Simulation summary

r²SCAN+rVV10 gives a free-standing HfO2 slab (parent phase: monoclinic P21/c, orientation: (110), cation layers: 8) (H2O coverage of 4 per 38 Å² on each side) (remark: not checked against measurements) a surface relaxation of the metal-layer spacing d_1,2 compared with the bulk crystal (first layer outermost, mean of both surfaces) of 2.2 %, a surface relaxation of the metal-layer spacing d_2,3 compared with the bulk crystal (first layer outermost, mean of both surfaces) of -1.4 %, a surface relaxation of the metal-layer spacing d_3,4 compared with the bulk crystal (first layer outermost, mean of both surfaces) of 1.5 % and a surface relaxation of the metal-layer spacing d_4,5 compared with the bulk crystal (first layer outermost, mean of both surfaces) of -0.7 %.
r²SCAN+rVV10 gives an isolated slab with 5 metal-atom layers built from bulk P42/nmc Hf0.5Zr0.5O2 in the (101) orientation (indexed on a 3.6 × 3.6 × 5.2 Å cell, Hf and Zr in alternate planes, with 1 × (3 O replaced by 2 N) on each face per 45 Å² cell) (remark: not checked against measurements; it may have no barrier to the lower form; only metastable) a Δd_1,2/d_bulk (cation layers counted from the higher-vacuum-level face) of -0.4 %, a Δd_2,3/d_bulk (cation layers counted from the higher-vacuum-level face) of 1.8 %, a Δd_3,4/d_bulk (cation layers counted from the higher-vacuum-level face) of 1.2 % and a Δd_4,5/d_bulk (cation layers counted from the higher-vacuum-level face) of -1.0 %.
r²SCAN+rVV10 gives an unsupported (001) nanosheet comprising 4 cationic layers of orthorhombic Pca21-ZrO2 (polar c axis, OH⁻ groups added to the positive face and H⁺ ions to the negative face, 1 of each per 27 Å² surface cell) (remark: not checked against measurements) an interlayer relaxation between cation layers 1 and 2 relative to the bulk (numbered from the positive polar surface) of -4.1 %, an interlayer relaxation between cation layers 2 and 3 relative to the bulk (numbered from the positive polar surface) of 0.1 % and an interlayer relaxation between cation layers 3 and 4 relative to the bulk (numbered from the positive polar surface) of -1.8 %.